Calculated properties

r²SCAN+rVV10 shifted to the HSE06 gap run on Rb₂LiVSe₄ [#70] finished: long-wavelength refractive index = 2.27, electronic part of the relative permittivity (ε_el) = 5.14, optical constant n at 589 nm = 2.66, long-wavelength birefringence = 0.091, birefringence Δn at 589 nm = 0.425, direct optical absorption onset E_onset at 1 μm⁻¹ = 2.20 eV
r²SCAN shifted to the HSE06 gap run on Zn₂OSe [#122] finished: long-wavelength refractive index = 2.38, electronic part of the relative permittivity (ε_el) = 5.65, optical constant n at 589 nm = 2.61, long-wavelength birefringence = 0.000, birefringence Δn at 589 nm = 0.038, direct optical absorption onset E_onset at 1 μm⁻¹ = 1.91 eV
r²SCAN+rVV10 shifted to the HSE06 gap run on Pr3Au3Sb4 [I-43d] (remark: 4f levels left out) finished: long-wavelength refractive index = 4.64, electronic part of the relative permittivity (ε_el) = 21.5, optical constant n at 589 nm = 4.60, direct optical absorption onset E_onset at 1 μm⁻¹ = 1.16 eV, calculated energy difference ΔE (absorption onset minus band gap) = 0.30 eV, direct optical absorption onset E_onset at 10 μm⁻¹ = 1.55 eV
r²SCAN+U shifted to the HSE06 gap run on Li₄PbNiO₆ [#5] finished: long-wavelength refractive index = 2.27, electronic part of the relative permittivity (ε_el) = 5.13, optical constant n at 589 nm = 2.42, long-wavelength birefringence = 0.121, birefringence Δn at 589 nm = 0.141, Abbe number (ν_d) = 9.7
r²SCAN+rVV10 shifted to the HSE06 gap run on KLi₂VS₄ [#40] finished: long-wavelength refractive index = 2.17, electronic part of the relative permittivity (ε_el) = 4.72, optical constant n at 589 nm = 2.37, long-wavelength birefringence = 0.030, birefringence Δn at 589 nm = 0.076, direct optical absorption onset E_onset at 1 μm⁻¹ = 2.64 eV
r²SCAN+rVV10 shifted to the HSE06 gap run on Sr₂LaPaS₆ [#146] finished: long-wavelength refractive index = 2.28, electronic part of the relative permittivity (ε_el) = 5.19, optical constant n at 589 nm = 2.41, long-wavelength birefringence = 0.013, birefringence Δn at 589 nm = 0.011, Abbe number (ν_d) = 12
r²SCAN shifted to the HSE06 gap + SOC run on Cs₂Pb₂TeS₂ [#12] finished: long-wavelength refractive index = 2.59, electronic part of the relative permittivity (ε_el) = 6.68, long-wavelength birefringence = 0.857, birefringence Δn at 589 nm = 0.120, direct optical absorption onset E_onset at 1 μm⁻¹ = 1.39 eV, calculated energy difference ΔE (absorption onset minus band gap) = 0.21 eV
r²SCAN+rVV10 shifted to the HSE06 gap run on KCuPuBr₅ [#15] finished: long-wavelength refractive index = 1.86, electronic part of the relative permittivity (ε_el) = 3.46, optical constant n at 589 nm = 1.95, long-wavelength birefringence = 0.056, birefringence Δn at 589 nm = 0.089, direct optical absorption onset E_onset at 1 μm⁻¹ = 2.77 eV
r²SCAN shifted to the HSE06 gap run on Rb₃SrCd₂F₉ [#164] finished: long-wavelength refractive index = 1.47, electronic part of the relative permittivity (ε_el) = 2.15, optical constant n at 589 nm = 1.47, long-wavelength birefringence = 0.001, birefringence Δn at 589 nm = 0.001, Abbe number (ν_d) = 82
r²SCAN+U shifted to the HSE06 gap run on RbKMnF6 [F-43m] finished: long-wavelength refractive index = 1.52, electronic part of the relative permittivity (ε_el) = 2.30, optical constant n at 589 nm = 1.53, Abbe number (ν_d) = 45, direct optical absorption onset E_onset at 1 μm⁻¹ = 5.95 eV, calculated energy difference ΔE (absorption onset minus band gap) = 0.24 eV
r²SCAN shifted to the HSE06 gap + SOC run on KCdAu3(CN)6 [P312] finished: long-wavelength refractive index = 1.91, electronic part of the relative permittivity (ε_el) = 3.67, optical constant n at 589 nm = 2.03, long-wavelength birefringence = 0.095, birefringence Δn at 589 nm = 0.004, direct optical absorption onset E_onset at 1 μm⁻¹ = 2.68 eV
r²SCAN+U+rVV10 shifted to the HSE06 gap run on MnInIBr₂ [#11] finished: long-wavelength refractive index = 2.19, electronic part of the relative permittivity (ε_el) = 4.81, optical constant n at 589 nm = 2.37, long-wavelength birefringence = 0.066, birefringence Δn at 589 nm = 0.171, direct optical absorption onset E_onset at 1 μm⁻¹ = 2.90 eV
r²SCAN shifted to the HSE06 gap run on RaCdF₄ [#36] finished: long-wavelength refractive index = 1.54, electronic part of the relative permittivity (ε_el) = 2.38, optical constant n at 589 nm = 1.55, long-wavelength birefringence = 0.009, birefringence Δn at 589 nm = 0.009, Abbe number (ν_d) = 77
r²SCAN+rVV10 shifted to the HSE06 gap run on Cs₂Y₂PuS₆ [#12] finished: long-wavelength refractive index = 2.13, electronic part of the relative permittivity (ε_el) = 4.52, optical constant n at 589 nm = 2.25, long-wavelength birefringence = 0.169, birefringence Δn at 589 nm = 0.253, direct optical absorption onset E_onset at 1 μm⁻¹ = 2.30 eV
r²SCAN+rVV10 shifted to the HSE06 gap run on NaAlTe2 [I4/mcm] finished: long-wavelength refractive index = 2.62, electronic part of the relative permittivity (ε_el) = 6.88, optical constant n at 589 nm = 2.86, long-wavelength birefringence = 0.210, birefringence Δn at 589 nm = 0.262, direct optical absorption onset E_onset at 1 μm⁻¹ = 2.99 eV
r²SCAN+rVV10 shifted to the HSE06 gap run on Rb₂ReCl₄F₂ [#12] finished: long-wavelength refractive index = 1.76, electronic part of the relative permittivity (ε_el) = 3.09, optical constant n at 589 nm = 1.79, long-wavelength birefringence = 0.163, birefringence Δn at 589 nm = 0.189, Abbe number (ν_d) = 26
r²SCAN shifted to the HSE06 gap run on Y₂BiSbO₈ [#65] finished: long-wavelength refractive index = 2.03, electronic part of the relative permittivity (ε_el) = 4.12, optical constant n at 589 nm = 2.12, long-wavelength birefringence = 0.158, birefringence Δn at 589 nm = 0.145, direct optical absorption onset E_onset at 1 μm⁻¹ = 2.64 eV
r²SCAN+rVV10 shifted to the HSE06 gap run on C₁₆H₁₈ClN₃O₂ [#2] finished: long-wavelength refractive index = 1.82, electronic part of the relative permittivity (ε_el) = 3.33, optical constant n at 589 nm = 1.90, long-wavelength birefringence = 0.484, birefringence Δn at 589 nm = 0.593, Abbe number (ν_d) = 13
r²SCAN shifted to the HSE06 gap + SOC run on Rb₂KNpO₅ [#71] finished: long-wavelength refractive index = 1.83, electronic part of the relative permittivity (ε_el) = 3.34, optical constant n at 589 nm = 1.89, long-wavelength birefringence = 0.028, birefringence Δn at 589 nm = 0.022, Abbe number (ν_d) = 16
r²SCAN shifted to the HSE06 gap run on double perovskite Ba₂HoRuO₆ (remark: 4f levels left out) finished: long-wavelength refractive index = 2.26, electronic part of the relative permittivity (ε_el) = 5.12, optical constant n at 589 nm = 2.41, direct optical absorption onset E_onset at 1 μm⁻¹ = 2.91 eV, calculated energy difference ΔE (absorption onset minus band gap) = 0.72 eV, direct optical absorption onset E_onset at 10 μm⁻¹ = 3.00 eV
r²SCAN+rVV10 shifted to the HSE06 gap run on K(NH₃)₂Cl [#15] finished: long-wavelength refractive index = 1.56, electronic part of the relative permittivity (ε_el) = 2.43, optical constant n at 589 nm = 1.57, long-wavelength birefringence = 0.020, birefringence Δn at 589 nm = 0.022, Abbe number (ν_d) = 53
r²SCAN shifted to the HSE06 gap + SOC run on K₂TlBr₃ [#71] finished: long-wavelength refractive index = 1.83, electronic part of the relative permittivity (ε_el) = 3.35, optical constant n at 589 nm = 1.89, long-wavelength birefringence = 0.051, birefringence Δn at 589 nm = 0.075, Abbe number (ν_d) = 18
r²SCAN+rVV10 shifted to the HSE06 gap run on BiScBr₆ [#5] finished: long-wavelength refractive index = 2.11, electronic part of the relative permittivity (ε_el) = 4.45, optical constant n at 589 nm = 2.20, long-wavelength birefringence = 0.084, birefringence Δn at 589 nm = 0.103, Abbe number (ν_d) = 16
r²SCAN shifted to the HSE06 gap run on lead titanium oxide [#13] finished: long-wavelength refractive index = 2.07, electronic part of the relative permittivity (ε_el) = 4.30, optical constant n at 589 nm = 2.14, long-wavelength birefringence = 0.147, birefringence Δn at 589 nm = 0.162, Abbe number (ν_d) = 24; vs expt.: PbTiO3 (P4mm): electronic permittivity = 7 (300 K); PbTiO3 (tetragonal, P4mm): refractive index = 2.75 (at 589 nm)
r²SCAN shifted to the HSE06 gap run on NaHoP₂O₇ [#14] finished: long-wavelength refractive index = 1.57, electronic part of the relative permittivity (ε_el) = 2.48, optical constant n at 589 nm = 1.59, long-wavelength birefringence = 0.007, birefringence Δn at 589 nm = 0.008, Abbe number (ν_d) = 75
r²SCAN+U shifted to the HSE06 gap run on Fe₂PaVO₈ [#119] finished: long-wavelength refractive index = 2.54, electronic part of the relative permittivity (ε_el) = 6.45, optical constant n at 589 nm = 2.86, long-wavelength birefringence = 0.127, birefringence Δn at 589 nm = 0.189, direct optical absorption onset E_onset at 1 μm⁻¹ = 2.17 eV
r²SCAN+rVV10 shifted to the HSE06 gap run on Ba4RhNBr2 [P2/m] finished: long-wavelength refractive index = 2.79, electronic part of the relative permittivity (ε_el) = 7.78, optical constant n at 589 nm = 3.11, long-wavelength birefringence = 0.193, birefringence Δn at 589 nm = 0.621, direct optical absorption onset E_onset at 1 μm⁻¹ = 1.31 eV
r²SCAN shifted to the HSE06 gap run on melilite-type Na₂ZnV₂O₇ finished: long-wavelength refractive index = 1.83, electronic part of the relative permittivity (ε_el) = 3.36, optical constant n at 589 nm = 1.88, long-wavelength birefringence = 0.037, birefringence Δn at 589 nm = 0.034, Abbe number (ν_d) = 27
r²SCAN shifted to the HSE06 gap run on LaBS₃ [#33] finished: long-wavelength refractive index = 2.41, electronic part of the relative permittivity (ε_el) = 5.80, optical constant n at 589 nm = 2.53, long-wavelength birefringence = 0.101, birefringence Δn at 589 nm = 0.113, Abbe number (ν_d) = 15
r²SCAN+rVV10 shifted to the HSE06 gap run on C₇H₂₀ClO₂PSi₂ [#2] finished: long-wavelength refractive index = 1.61, electronic part of the relative permittivity (ε_el) = 2.60, optical constant n at 589 nm = 1.63, long-wavelength birefringence = 0.049, birefringence Δn at 589 nm = 0.053, Abbe number (ν_d) = 54
r²SCAN shifted to the HSE06 gap run on Dy₃WO₆(BO₃) [#173] finished: long-wavelength refractive index = 2.01, electronic part of the relative permittivity (ε_el) = 4.05, optical constant n at 589 nm = 2.05, long-wavelength birefringence = 0.039, birefringence Δn at 589 nm = 0.045, Abbe number (ν_d) = 37
r²SCAN shifted to the HSE06 gap run on luzonite Ga₃AlAs₄ [#215] finished: long-wavelength refractive index = 3.15, electronic part of the relative permittivity (ε_el) = 9.90, optical constant n at 589 nm = 3.60, direct optical absorption onset E_onset at 1 μm⁻¹ = 1.71 eV, calculated energy difference ΔE (absorption onset minus band gap) = 0.05 eV, direct optical absorption onset E_onset at 10 μm⁻¹ = 2.84 eV